DFT results

Calculations on initially bare amorphous InGaZnO4, after adsorbing 1.7 HCl per nm² (1.16 nm² cell) with r²SCAN+rVV10 (remark: a rebuilt layer, which a real surface needn't reach; one patch of a glass that a learned potential made) yield a ⟨q_Bader⟩ before modification, surface Ga sites taking up 1 added Cl of 1.89 e, a mean Bader charge of surface Ga bonded to 1 added Cl, after modification of 1.84 e, a mean interatomic distance, prior to modification, along the Ga–O back bonds that stay intact, for surface Ga binding 1 added Cl of 1.881 angstrom and an average backbond length to O after the modification for surface Ga bound to 1 of the added Cl (intact backbonds only) of 1.850 angstrom.